Simulation summary

Formula & Space group & Theory & V/N [A^3/atom] \\
\hline
trigonal GeBi$_{2}$In$_{2}$Se$_{7}$ & P$\bar{3}$m1, no. 164 & rev-vdW-DF2 & 26.5 \\